DFT results

AuBr2 in P-1 was studied in r2SCAN+rVV10, where its number of 5d electrons per gold atom in filled states equals 9.4, its Au 5d-band center vs. VBM (occupied states) equals -3.30 eV, its number of 4p electrons per bromine atom in filled states equals 5.3 and its Br 4p-band center vs. VBM (occupied states) equals -2.47 eV. Within DFT (r2SCAN), Pd2CuZn in #123 is found to have a reflectance at 450 nm of 53 %, a reflectance at 550 nm of 59 %, a reflectance at 633 nm of 63 % and a reflectance at 650 nm of 63 %.